Computed values

Task: estimate the MS-B86bl result for the (0001) TaAlSi surface in P3_212, #153 (6.7 Å thick film).
Answer: DOS within ~0.2 eV of EF 0.647 states/eV per atom